Calculated properties

[ωB97M-V/SMD//B3LYP-D4] Si(OSiH3)F2-OSiH3 cluster model of SiO2 at the second transition state of silicon–oxygen bond scission by HF2⁻ in aqueous medium, 2 further explicit waters, etchant at 1 mol/L, associative path; at this point: Si-F forms and H transfer: Wiberg bond order between the central Si and the leaving O = 0.61, charge of the central Si in Knizia's intrinsic atomic orbital scheme = 1.95 e, intrinsic atomic orbital (IAO) charge of the departing oxygen = -1.04 e, bond order (Wiberg) of the nascent Si–F bond = 0.22
[ωB97M-V/SMD//B3LYP-D4] second intermediate in the aqueous cleavage of the Si-O bond of Si(NH2)2(OH)-OSiH3 (a cluster model of silicon oxynitride) by F⁻ with NH4⁺, 3 further explicit waters, etchant at 1 mol/L, its parts already together, associative path; at this point: adduct: Wiberg bond order between the central Si and the leaving O = 0.66, charge of the central Si in Knizia's intrinsic atomic orbital scheme = 1.84 e, intrinsic atomic orbital (IAO) charge of the departing oxygen = -1.03 e